DFT results

crystal; symmetry; system; functional; remark; result
tetragonal CdHgS2; P-4m2, no. 115; -; PBE+D3(BJ); -; "elastic constant C33 66.75 GPa; elastic constant C44 22.55 GPa; Poisson's ratio (Hill average) 0.383; longitudinal speed of sound in a polycrystal 3.560 km/s; transverse speed of sound in a polycrystal 1.549 km/s; elastic Debye temperature 176.5 K"
orthorhombic Fe2CS; Pmc2_1, no. 26; -; PBE; -; "density of states within about 0.2 eV of the Fermi level 0.445 states/eV per atom; spin polarisation near the Fermi level -8.65 %; largest spin moment on one atom 0.412 μB"
trigonal InGaN2; P3m1, no. 156; +1.5% uniaxial deformation along [1-100]; PBEsol; -; "energy relative to the unstrained cell 1.741 meV/atom; uniaxial stress, positive in tension 2.899 GPa"
CdPb5O6; -; two-dimensional crystal, uniaxially strained in-plane by -0.5%, normal to a shortest lattice vector; PBEsol; -; transverse strain in the plane 0.366 %
trigonal PdCo; P3m1, no. 156; -; PBEsol; -; "density 10.80 g/cm³; mean distance to the nearest neighbour 2.543 Å; lattice constant a 2.644 Å; lattice constant c 33.60 Å; mean distance from the Pd site to its 12 nearest neighbours 2.646 Å"
cubic K3W4N12; Im-3m, no. 229; at a pressure of 8 GPa; PBEsol; -; "lattice constant a 7.868 Å; density 6.960 g/cm³; mean distance to the nearest neighbour 2.096 Å; mean distance from the N site to its 2 nearest neighbours 1.967 Å"
Ba2Ni5Ge4; C2/m; -; PBEsol; -; volume 18.6 Å³/atom
Cu3CTe; Pmmm; -; PET-OMAD-S (machine-learned potential); without LO-TO splitting; highest zone-center phonon 721 cm-1